Calculated properties

r²SCAN shifted to the HSE06 gap + SOC gives AcPaSi2O8 [I-4m2] a n(0) of 1.90, an ion-clamped dielectric constant of 3.59, a real refractive index (589 nm) of 1.94, a static electronic birefringence of 0.084, a birefringence at a wavelength of 589 nm of 0.088 and an Abbe's number of 26. r²SCAN predicts that LaHfGe [I4/mmm] has a cell volume per atom of 25.6 Å³/atom. r²SCAN gives Ti2Rh3Pd3 [Pmmm] an imaginary part of the dielectric constant due to interband transitions at 3 eV of 25 and an imaginary part of the dielectric constant due to interband transitions at 5 eV of 6.1. r²SCAN+rVV10 predicts that NdAuSb2 [P4/nmm] has an imaginary part of the dielectric constant due to interband transitions at 0.5 eV of 21, an imaginary part of the dielectric constant due to interband transitions at 0.75 eV of 24, an imaginary part of the dielectric constant due to interband transitions at 1 eV of 19, an imaginary part of the dielectric constant due to interband transitions at 1.25 eV of 20, an imaginary part of the dielectric constant due to interband transitions at 1.5 eV of 20 and an imaginary part of the dielectric constant due to interband transitions at 2 eV of 23.